First-principles data

We ran r2SCAN meta-GGA on SrGa2As2 (P6_3/mmc, hexagonal) and found that its shear modulus is 43 GPa and its E-modulus is 103 GPa. We ran r2SCAN meta-GGA on TbRh3Sn2 (P-3m1, trigonal) and found that its shear modulus is 36 GPa and its E-modulus is 98 GPa. When V2FeGe (Ama2, orthorhombic) is calculated with r2SCAN meta-GGA, the shear modulus is 102 GPa and the E-modulus is 254 GPa. When YPt2Si (Pnma, orthorhombic) is calculated with r2SCAN meta-GGA, the shear modulus is 55 GPa and the E-modulus is 147 GPa. We ran r2SCAN meta-GGA on Sr2BeSi2O7 (P-42_1m, tetragonal) and found that its shear modulus is 63 GPa and its E-modulus is 160 GPa. We ran r2SCAN+rVV10 on Ba5Ta4O15 (P-3m1) and found that its shear modulus is 72 GPa and its E-modulus is 183 GPa. When CaB4O7 (Pmn21) is calculated with r2SCAN meta-GGA, the shear modulus is 124 GPa and the E-modulus is 288 GPa. We ran r2SCAN+rVV10 on Hf3ZrN (Cm, monoclinic) and found that its shear modulus is 72 GPa and its E-modulus is 185 GPa. We ran r2SCAN meta-GGA on GdLu3S6 (P21/m) and found that its shear modulus is 39 GPa and its E-modulus is 101 GPa. We ran r2SCAN meta-GGA on Fe3Al2Ge (P-3m1, trigonal) and found that its shear modulus is 56 GPa and its E-modulus is 144 GPa. When PbSe3 (P21/m) is calculated with r2SCAN+rVV10, the shear modulus is 11 GPa and the E-modulus is 29 GPa. We ran r2SCAN meta-GGA on Sc3Fe2Si3 (Cmcm, orthorhombic) and found that its shear modulus is 85 GPa and its E-modulus is 203 GPa. When Hf6C5O (C2/m, monoclinic) is calculated with r2SCAN meta-GGA, the shear modulus is 191 GPa and the E-modulus is 455 GPa. When Ca3Pd4Bi8 (Pbam, orthorhombic) is calculated with r2SCAN+rVV10, the shear modulus is 23 GPa and the E-modulus is 61 GPa. We ran r2SCAN+rVV10 on fergusonite HoNbO4 and found that its shear modulus is 69 GPa and its E-modulus is 182 GPa. When KAg2PS4 (I-42m, tetragonal) is calculated with r2SCAN meta-GGA, the shear modulus is 15 GPa and the E-modulus is 40 GPa. We ran r2SCAN meta-GGA on michenerite (BiPdTe) and found that its shear modulus is 31 GPa and its E-modulus is 82 GPa. When Gd2Os (I4/mmm, tetragonal) is calculated with r2SCAN meta-GGA, the shear modulus is 26 GPa and the E-modulus is 68 GPa. When PdZrF6 (R-3, rhombohedral) is calculated with r2SCAN+rVV10, the shear modulus is 18 GPa and the E-modulus is 44 GPa. When ZrTa2C2 (R-3m, rhombohedral) is calculated with r2SCAN+rVV10, the shear modulus is 169 GPa and the E-modulus is 415 GPa. When NiAs-type ScTe (P63/mmc) is calculated with r2SCAN meta-GGA, the shear modulus is 37 GPa and the E-modulus is 94 GPa. When Nd4NiMn3O12 (P-1, triclinic) is calculated with r2SCAN+U, the shear modulus is 77 GPa and the E-modulus is 202 GPa. When CrB-type ThIr is calculated with r2SCAN meta-GGA, the shear modulus is 21 GPa and the E-modulus is 61 GPa. We ran r2SCAN+rVV10 on Cs2NaSb (P6_3/mmc, hexagonal) and found that its shear modulus is 8 GPa and its E-modulus is 20 GPa. We ran r2SCAN meta-GGA on alpha-Nd2S3 and found that its shear modulus is 39 GPa and its E-modulus is 100 GPa. When Ca3MoO6 (R-3, rhombohedral) is calculated with r2SCAN meta-GGA, the shear modulus is 51 GPa and the E-modulus is 135 GPa. We ran r2SCAN+rVV10 on beta-Li3Sb and found that its shear modulus is 29 GPa and its E-modulus is 68 GPa. When Fe3Al2Si4 (Cmcm, orthorhombic) is calculated with r2SCAN meta-GGA, the shear modulus is 125 GPa and the E-modulus is 308 GPa. When NaCuTe2 (P4/nmm, tetragonal) is calculated with r2SCAN meta-GGA, the shear modulus is 10 GPa and the E-modulus is 28 GPa. We ran r2SCAN+rVV10 on alpha-PbSnF4 and found that its shear modulus is 13 GPa and its E-modulus is 36 GPa. We ran r2SCAN+rVV10 on ordered GaSe0.75S0.25 (P6_3mc, hexagonal) and found that its shear modulus is 20 GPa and its E-modulus is 51 GPa. When K2MnS2 (Ibam) is calculated with r2SCAN+rVV10, the shear modulus is 12 GPa and the E-modulus is 32 GPa.